{"compound": "CoSi", "space_group": "P213, No. 198", "system": "C bound to the Si vacancy", "method": "PBEsol on rescaled r²SCAN geometries", "remark": "not checked against measurements", "log₁₀(N_vac/N_host) for a trapped C fraction of 0.5 at T = 100 °C": -45.1, "log₁₀(N_vac/N_host) for a trapped C fraction of 0.5 at T = 400 °C": -25.4, "log₁₀(N_vac/N_host) for a trapped C fraction of 0.5 at T = 800 °C": -16.2}
{"compound": "Ta", "space_group": "Im-3m, No. 229", "system": "C–vacancy complex", "method": "PBEsol on rescaled r²SCAN geometries", "remark": "not checked against measurements", "log₁₀(N_vac/N_host) for a trapped C fraction of 0.5 at T = 100 °C": -7.3, "log₁₀(N_vac/N_host) for a trapped C fraction of 0.5 at T = 400 °C": -4.5, "log₁₀(N_vac/N_host) for a trapped C fraction of 0.5 at T = 800 °C": -3.1}
{"compound": "Pt", "space_group": "Fm-3m, No. 225", "system": "C–vacancy complex", "method": "RPBE on rescaled r²SCAN geometries", "remark": "not checked against measurements; run without spin, though r2SCAN would give the crystal moments", "log₁₀(N_vac/N_host) for a trapped C fraction of 0.5 at T = 100 °C": -3.8, "log₁₀(N_vac/N_host) for a trapped C fraction of 0.5 at T = 400 °C": -2.4, "log₁₀(N_vac/N_host) for a trapped C fraction of 0.5 at T = 800 °C": -1.8}
{"compound": "ZrN", "space_group": "Fm-3m, No. 225", "system": "C bound to the N vacancy", "method": "RPBE on rescaled r²SCAN geometries", "remark": "not checked against measurements", "log₁₀(N_vac/N_host) for a trapped C fraction of 0.5 at T = 100 °C": -74.4, "log₁₀(N_vac/N_host) for a trapped C fraction of 0.5 at T = 400 °C": -41.0, "log₁₀(N_vac/N_host) for a trapped C fraction of 0.5 at T = 800 °C": -25.5}
{"compound": "OsAl", "space_group": "Pm-3m", "system": "C trapped at a vacancy of Os", "method": "r²SCAN+rVV10 on rescaled r²SCAN geometries", "remark": "not checked against measurements", "log₁₀(N_vac/N_host) for a trapped C fraction of 0.5 at T = 100 °C": -4.2, "log₁₀(N_vac/N_host) for a trapped C fraction of 0.5 at T = 400 °C": -2.7, "log₁₀(N_vac/N_host) for a trapped C fraction of 0.5 at T = 800 °C": -2.0}
{"compound": "Ni2Si", "space_group": "Pnma", "system": "C trapped at a vacancy of Ni, the lowest of the inequivalent Ni sites", "method": "r2SCAN meta-GGA", "remark": "not checked against measurements", "log₁₀(N_vac/N_host) for a trapped C fraction of 0.5 at T = 100 °C": -6.1, "log₁₀(N_vac/N_host) for a trapped C fraction of 0.5 at T = 400 °C": -3.8, "log₁₀(N_vac/N_host) for a trapped C fraction of 0.5 at T = 800 °C": -2.8}